In2GaAl3N6 (Cm) / SevenNet-0 (machine-learned potential) / formation energy -0.74 eV per atom
Al4TeSe2S (P3m1) / PET-OMat-S+D3(BJ) (machine-learned potential) / formation energy -0.58 eV per atom